First-principles data

Formula; System; Functional; Bader charge on the reacting H atom in the transition state [e]; Bader charge on the reacting Mg atom in the transition state [e]
hydroxylated monoclinic HfO2(-111), with 2.3 terminal OH, 2.3 bridging OH and 2.3 H2O per nm²; reaction O-H* + MgCp2 → O-Mg(C5H5)* + CpH (first ligand exchange), 1.31 nm² cell; r²SCAN+rVV10; 0.47; 1.73